Sr3B2N4 (space group No. 221) | r2SCAN | theoretical E_gap: 2.42 eV
Ni3Pd (space group No. 123) | r2SCAN | theoretical E_gap: 0.00 eV
KNaCaY2ZrSb2SeCl2 (space group No. 129) | LDA | theoretical E_gap: 0.00 eV
InGa14Sb3As12 (space group No. 82) | G0W0 with spin-orbit coupling | theoretical E_gap: 1.09 eV
Al2Se3 (space group Imm2) | HSE06 | theoretical E_gap: 2.45 eV [observed: Al2Se3 (α): band gap 3.1 eV]
Ti4SnO10 (space group No. 2) | r2SCANh | theoretical E_gap: 3.20 eV
beta-ThSiO4 | r2SCAN | theoretical E_gap: 5.36 eV
Sr4YBi2AlO12 (space group No. 148) | HSE06 | theoretical E_gap: 3.15 eV
MgBeTe2 (space group No. 29) | HSE06 | theoretical E_gap: 3.10 eV
Os2GeSi2 (space group No. 60) | PBEsol | theoretical E_gap: 1.01 eV
Ca2Lu2O5 (space group R-3m) | r2SCAN+rVV10 | theoretical E_gap: 3.66 eV
Cd3SiO5 (space group No. 129), start: HSE06 | G0W0 from HSE06 with spin-orbit coupling | theoretical E_gap: 3.33 eV
Ag2CdO4 (space group No. 141) | HSE06 | theoretical E_gap: 1.98 eV
NaBiSiO5 (space group No. 62) | HSE06 | theoretical E_gap: 2.03 eV
wurtzite BAs, start: r²SCAN | GW (G0W0 from r2SCAN) | theoretical E_gap: 1.99 eV [observed: BAs (zincblende, F-43m): band gap 1.82 eV]
TiCo7Ga16 (space group No. 139) | r2SCAN | theoretical E_gap: 0.00 eV
Sb2O5 (space group Pnma) | HSE06 | theoretical E_gap: 2.34 eV [observed: Sb2O5 (phase not stated): band gap 3.0 eV (anodic passive film on the metal)]
WO3 (space group No. 161) | HSE06 | theoretical E_gap: 3.54 eV [observed: WO3 (monoclinic, P21/c): band gap 2.8 eV]
Cs2Cd2AsBr3 (space group No. 115) | G0W0 with spin-orbit coupling | theoretical E_gap: 2.27 eV
kesterite-type Cu2MgSnSe4 | HSE06 | theoretical E_gap: 0.97 eV
VAlGe (space group No. 43) | HSE06 | theoretical E_gap: 0.00 eV
CaHg2Cd2O4(OH)F (space group C2/m) | G0W0 with spin-orbit coupling | theoretical E_gap: 2.80 eV
Tl6W2TeO18 (space group P42/mnm) | HSE06 | theoretical E_gap: 1.75 eV
Ac4C9 (space group No. 220) | HSE06 | theoretical E_gap: 0.86 eV
NiGa2Se4 (space group No. 164) | HSE06 | theoretical E_gap: 1.51 eV
Cs4SnSe4 (space group No. 215) | r2SCAN | theoretical E_gap: 2.21 eV
AuGaTe2 (space group No. 122) | r2SCAN+rVV10 (remark: without spin-orbit coupling) | theoretical E_gap: 0.00 eV
Li6O2Te (space group Pbam) | HSE06 | theoretical E_gap: 2.87 eV
ThAgPO (space group No. 166) | DD-r2SCANH with spin-orbit coupling | theoretical E_gap: 1.78 eV
Ca2Bi3SbO12 (space group No. 149) | HSEsol | theoretical E_gap: 3.19 eV
Ti16Ge8O47Te (space group No. 1) | HSE06 | theoretical E_gap: 3.27 eV
MnPd4 (space group No. 87) | r2SCAN | theoretical E_gap: 0.00 eV